First-principles data

At the DFT-r2SCAN level, silicon-site indium in beta-silicon nitride shows an In–N nearest-neighbour bond length for charge 0 of 2.00 Å, an In dopant offset from the lattice site at q = 0 of 0.12 Å, an In–N nearest-neighbour bond length for charge -1 of 2.00 Å, an In dopant offset from the lattice site at q = -1 of 0.10 Å, an In–N nearest-neighbour bond length for charge -3 of 2.19 Å and an In dopant offset from the lattice site at q = -3 of 1.90 Å.